First-principles data

## tetragonal HgSnSe2 in P4/mmm, No. 123
r2SCAN results
lowest optical phonon at the zone centre (negative if imaginary): -25.55 cm⁻¹